Computed values

DFT-PBEsol gives monoclinic (P21/c) ZrO2 with Al on 18.8% of the cation sites and compensating vacancies on 4.69% of the O sites (stress-free, one quasi-random Zr26Al6O61 cell) (remark: not checked against measurements; the polar phase is strongly distorted) an E − E_Pca2_1 of -72.6 meV per formula unit. HSE06-D3(BJ)//r²SCAN+rVV10 predicts that the reaction [C5H7O2]* + Ru(C6H6)(chd) → [C5H7O2]Ru(C6H6)* + chd (Ru(C6H6)(chd) = (benzene)(1,3-cyclohexadiene)ruthenium) at a full inhibitor layer of acetylacetone (enol) (bound by Hacac + NH2* → C5H7O2* + NH3; 3.4 per nm²) on amorphous Si$_3$N$_4$ surface with 4.3 NH$_2$ nm⁻² and 4.3 NH nm⁻² (1.16 nm² cell) (remark: not checked against measurements; from a constrained structure, not a true saddle; its edge-sharing tetrahedra may be unusually reactive; one patch of a glass that a learned potential made; the products lie above the transition state; the slab has a lower form) has a transition-state energy referenced to the reactants at infinite separation of 2.38 eV. scalar-relativistic ωB97M-V predicts that a two-atom system of uncharged Ca and Y in free space (lowest electronic state found, relative to the separate atoms) (remark: not checked against measurements) has a two-body interaction energy at 1.2 Å separation of 63.87 eV, a two-body interaction energy at 1.3 Å separation of 44.31 eV, a two-body interaction energy at 1.4 Å separation of 30.95 eV, a two-body interaction energy at 1.5 Å separation of 21.75 eV, a two-body interaction energy at 1.6 Å separation of 15.35 eV and a two-body interaction energy at 1.8 Å separation of 7.859 eV. harmonic transition-state theory on RPBE//rev-vdW-DF2 gives the reaction AlH(CH3)2Cl* → Al(CH3)2Cl* + H* on Al/Rh-terminated RhAl(110) (remark: a bond is so stretched that an adsorbate may be little more than its pieces) a log10(k$_f$/s⁻¹) at 200 °C of 12.8, a log10(k$_f$/s⁻¹) at 300 °C of 12.8 and a log10(k$_f$/s⁻¹) at 400 °C of 12.8. B2GP-PLYP-D3(BJ)//ωB97X-D3(BJ) gives the gas-phase ion-pair formation e⁻ + BF3(OMe2) → BF2(OMe2)⁺ + F⁻ + e⁻ (remark: not checked against measurements) a thermodynamic threshold energy at 0 K of 8.90 eV. PBEsol ΔSCF on r²SCAN+rVV10 geometries predicts that a Cl atom (in Cl3Hf; bonded to Hf; Cl-Hf 2.42 Å) of the adsorbed product of the step O-H* + HfCl4 → O-HfCl3* + HCl on non-crystalline Al$_2$O$_3$ carrying 7.2 OH per nm² of surface (coverage 0.90 per nm²) (remark: its lab check passed, but had no case like this; one small patch, and a learned potential made the glass; the surface is metastable, as it has a lower form; the product may have lower forms) has an E$_B$(Cl 2p3/2) (adsorbate-free surface E$_{vac}$ = 0, calibrated to one experimental line) of 203.69 eV. PBE0-D3(BJ) on r²SCAN+rVV10 geometries gives the reaction Si-O + HBr → Si-Br + H-O of one molecule with one Si-O bond in OSG (SiCOH) with a Si-CH$_2$-Si to Si-O-Si ratio of 1:3 (Si$_{32}$C$_{16}$O$_{48}$H$_{32}$ cell) (at one 1.62 Å bond picked as typical, with the attacked Si bonded to 4 O, and the leaving O to 2 Si at an angle of 144° to the bond) (remark: the glass is a bond-switching model; the attacked bond doesn't fully break) a calculated E$_{LUMO}$ − E$_{HOMO}$ at Γ for the TS cell of 6.39 eV and a calculated cell bandgap at the Γ point after the reaction of 7.00 eV. transition-state theory on rev-vdW-DF2//r²SCAN+rVV10 predicts that the reaction HfCl4 → HfCl3* + Cl* at a full inhibitor layer of (dimethylamino)trimethylsilane (bound by SiMe3(NMe2) → SiC3H9* + C2H6N*; 0.8 per nm²) on bare a-HfO$_2$ (1.19 nm² cell, gas at 10 Pa) (remark: not checked against measurements; from a constrained structure, not a true saddle; one patch of a glass that a learned potential made; with estimated vibrations) has a log10 of the rate constant from the adsorbed state in s⁻¹ at 250 °C of 11.8. scalar-relativistic r²SCAN predicts that a two-atom system of uncharged Al and Hf in free space (lowest electronic state found, relative to the separate atoms) (remark: not checked against measurements; lacks spin-orbit coupling, which matters here) has a two-body interaction energy at 0.9 Å separation of 173.3 eV, a two-body interaction energy at 1 Å separation of 113.5 eV, a two-body interaction energy at 1.1 Å separation of 74.54 eV, a two-body interaction energy at 1.2 Å separation of 48.65 eV, a two-body interaction energy at 1.3 Å separation of 31.88 eV and a two-body interaction energy at 1.4 Å separation of 20.91 eV. HSE06 ΔSCF on r²SCAN+rVV10 geometries gives an S atom (in a molecule with no bond to the surface; bonded to 3 O and C) of intact adsorbed MeSO3H on amorphous SiO2 with 4.1 OH per nm² (coverage 0.69 per nm²) (remark: its lab check passed, but had no case like this; one small patch, and a learned potential made the glass; the surface is metastable, as it has a lower form) an E$_B$(S 2p3/2) (adsorbate-free surface E$_{vac}$ = 0, calibrated to one experimental line) of 174.50 eV. DFT (r2SCAN) predicts that an interstitial Sb solute atom in organically modified silicate glass (SiCOH) with two methyl groups to every three Si (charge 0, mean over cells' lowest sites) (remark: not checked against measurements; the glass is a bond-switching model) has a formation energy with μ_Sb = E(bulk Sb) of 2.10 eV and a solution energy (atomic Sb reference) of -0.44 eV. HSE06 ΔSCF gives an O atom (bonded to 3 Si at 1.77 to 1.80 Å; 1.8 Å from the defect's centre; 0.1 Å into the amorphous SiO2 from the interface) at a Si dangling bond (backed by three O) (charge +1; 1.5 Å into the amorphous SiO2 from the interface) in a stack of SiO$_2$ film on the Si(001) substrate in model 2 (remark: atoms' shifts narrowly missed their lab check; one small model of the interface) a ΔBE(O 1s) vs. the interior mean of defect-free amorphous SiO$_2$ of 1.30 eV. r²SCAN+SOC + Boltzmann transport with a constant mean free path gives Heusler Ni2NbGa in Fm-3m (r2SCAN structure) (remark: not checked against measurements; the lattice has imaginary phonons at 295 K in one or more functionals) a transverse orbital magnetoresistance Δρ/ρ at Bλ = 100 T nm (averaged over three axes) of 0.56 %, a transverse orbital magnetoresistance Δρ/ρ at Bλ = 1000 T nm (averaged over three axes) of 34 %, a longitudinal orbital MR ratio [ρ(B) − ρ(0)]/ρ(0) at Bℓ = 100 T nm, three-axis mean of 0.18 % and a longitudinal orbital MR ratio [ρ(B) − ρ(0)]/ρ(0) at Bℓ = 1000 T nm, three-axis mean of 4.0 %. LC-ωPBE-D3(BJ)/SMD//B3LYP-D4 with no outer waters gives the aqueous-phase ligand substitution step [Pt(NH$_3$)(H$_2$O)$_3$]²⁺ + NH$_3$ ⇄ [Pt(NH$_3$)$_2$(H$_2$O)$_2$]²⁺ + H$_2$O (remark: the same calculation in ωB97M-V/SMD missed its lab check; the method's mean absolute error on like measurements is 8.8 log units) a log10 of the stability constant at 25 °C of 16.4. RPBE gives C GB diffusion in bcc Mo (along the Σ3(112)[1-10] STGB) (remark: the same calculation in r2SCAN missed its lab check) a C_i migration barrier, [1-10] direction of 1.88 eV and a C_i migration barrier, [11-1] direction of 2.09 eV. PBEsol on HSE06 geometries predicts that an N vacancy (charge +3; 2.3 Å into the amorphous Si3N4 from the interface at the N face (000-1) of Al0.25Ga0.75N; nearest its centre are N at 1.7 Å, Si at 2.2 Å and Si at 2.3 Å) in a stack of Al$_{0.25}$Ga$_{0.75}$N capped with Si$_3$N$_4$ on its polar surfaces (remark: atoms' shifts narrowly missed their lab check; one small model of the interface; includes a wider rearrangement of the stack) has an initial-state N 1s binding energy shift due to the defect, for a single atom 3.5 Å from the defect centre of 0.70 eV. B2GP-PLYP-D3(BJ)//ωB97X-D3(BJ) gives the reaction GaH$_2$(NiPr$_2$)(g) → GaH$_2$(g) + NiPr$_2$(g) (remark: not checked against measurements) a bond dissociation energy at 0 K of 3.49 eV. rev-vdW-DF2 gives CCHCHCHCH(C)O on Ru(10-11) (remark: this method missed its lab check) a formation energy w.r.t. CH$_4$(g) + H$_2$O(g) + H$_2$(g) of 5.23 eV. PBEsol + Boltzmann transport with a constant relaxation time gives Y2Ir3Si5 in Ibam (r2SCAN structure, axes c < a < b) (remark: the same calculation in r2SCAN missed its lab check on Hall coefficients for a constant mean free path) a weak-field ordinary Hall coefficient at 295 K with the magnetic field along the a axis of 5.78 ×10⁻¹⁰ m³/C, a low-field Hall coefficient R$_0$ for H ∥ b at T = 295 K of -4.21 ×10⁻¹⁰ m³/C, a R$_H$ (ordinary, B → 0, B ∥ c, T = 295 K, negative if electron-like) of 9.10 ×10⁻¹⁰ m³/C and an ordinary Hall effect (OHE) coefficient averaged over orientations at 295 K (weak field, negative for electrons) of 3.55 ×10⁻¹⁰ m³/C. r²SCAN+rVV10 predicts that acetic acid adsorbed on a free sheet of graphene (coverage 0.77 per nm², intact) has a closest nonbonded C···C contact between adsorbate and surface of 3.22 Å, a largest C-H bond length change upon adsorption of 0.002 Å, a largest C-O bond length change upon adsorption of 0.002 Å and a largest O-H bond length change upon adsorption of 0.001 Å. a collision-limit estimate on r²SCAN-D4//PBE0-D3(BJ) predicts that the gas-phase reaction SiF3(OSiH3) → SiF3 + OSiH3 (remark: not checked against measurements) has an upper limit of log10 k∞ (k∞ in s⁻¹) at 200 °C of -44.4, an upper limit of log10 k∞ (k∞ in s⁻¹) at 300 °C of -33.5 and an upper limit of log10 k∞ (k∞ in s⁻¹) at 400 °C of -25.7. DFT-PBEsol gives Ce-substituted polar orthorhombic ZrO$_2$ (12.5% of cation sites) with plane-by-plane dopant filling of adjacent cation planes normal to the Pca2_1 c axis (stress-free, Zr28Ce4O64 cell, uniform polarization reversal with the polar and spacer layers swapping roles) (remark: not checked against measurements) a ferroelectric switching barrier of 14.8 meV per formula unit, an energy of the switched state referenced to the as-built state, dopants staying on the same sites of 0.0 meV per formula unit and a switched charge density along c divided by two (P$_s$) of 47.1 μC cm⁻². LC-ωPBE-D3(BJ)/SMD//B3LYP-D4 gives Si–N bond cleavage by H2O in the hydrogen-rich nitride or polysilazane cluster model SiH$_3$-NHSiH$_3$ in aqueous solution (3 further explicit waters, in pure water, associative path) (remark: this method missed its lab check; ωB97M-V's Si-N barriers are far below those from measured etch rates) a free energy of activation ΔG$_{act}$ (25 °C, max. rise from reactants or any prior minimum) of 92.3 kJ mol⁻¹ and a log10 of the Eyring rate constant per bond (s⁻¹) in pure water at 25 °C of -3.4. ωB97M-V//r²SCAN+rVV10 predicts that ZnMe2 adsorbed on Si(111), with one H on each top Si atom (coverage 0.87 per nm², intact) (remark: not checked against measurements) has an energy of adsorption, negative when adsorption is favorable of -0.27 eV.